C₃H₂₀N₄O₁₀ [Fmm2, no. 42], under 1 GPa pressure
functional: r2SCAN+D3(BJ)
calculated band gap: 5.58 eV

Pt4CoNi [P4/nmm], +4.5% shear strain between [110] and [001]
functional: PET-OMat-S (machine-learned potential)
energy relative to the unstrained cell: 8.774 meV/atom
shear stress: 4.450 GPa

CF3I [Cmce]
functional: r2SCAN+D3(BJ)
hole mass (harmonic mean over directions): 1.913 m_e

Co₃RuNb₂ [R-3m, no. 166]
functional: RPA@PBEsol
remark: doubtful: it includes the strain energy of another functional's geometry
formation energy: -0.11 eV/atom

TiCo5 [Cm], +1.5% biaxial strain in the (010) plane, other dimensions held
functional: MACE-MPA-0 (machine-learned potential)
energy relative to the unstrained cell: 6.280 meV/atom
mean in-plane stress, positive in tension: 5.585 GPa

silver indium ditelluride [I-42d, no. 122], +0.5% biaxial strain parallel to (100)
functional: r²SCAN
calculated smallest direct gap: 0.528 eV
experiment: unstrained AgInTe2 (I-42d): smallest direct gap = 1.12 eV (300 K, absorption)

Mn₃CdSe₂Te₂ [R3m, no. 160]
functional: HSE
remark: not the ground state; doubtful
calculated band gap: 0.91 eV

VZr₅C₆ [C2/m, no. 12]
functional: GGA-PBEsol
volume: 12.0 Å³/atom